According to PBEsol, Co substituting for V (site 1 of 2) in VWN2 (space group P-6m2) (16.7% Co) has an electronic DOS in a window of about ±0.4 eV centered on the Fermi energy of 0.433 states/eV per atom, a near-EF spin polarization of -6.33 %, a total spin magnetic moment of the cell of 1.085 Bohr magnetons and a max. atomic spin moment ms of 1.001 Bohr magnetons. At the WC level, Ag3CuO2 (space group R-3m, No. 166) (remark: doubtful: it includes the strain energy of another functional's geometry) shows an energy relative to the composition-weighted average of Cu2O and Ag2O in their Pn-3m forms of -21.00 meV/atom.